Simulation summary

[r2SCAN+U] CrO6SnY (space group Cc): energy above hull = 173 meV/atom, density = 5.34 g/cm³, formation energy with spin-orbit coupling = -2.349 eV/atom